Formula, Case, Method, Remark, "Solution energy per Ce, taking up fluorite CeO₂ and giving off monoclinic ZrO₂ [eV per Ce]"
isolated slab with 6 metal-atom layers built from bulk P21/c ZrO₂ in the (001) orientation, "2×1 cell with bare faces: 1 Ce substituted for Zr, 54 Å² cell, dopant layer = outermost cation layer", one-shot HSE06 on r2SCAN+rVV10 orbitals and geometries, not checked against measurements, -0.366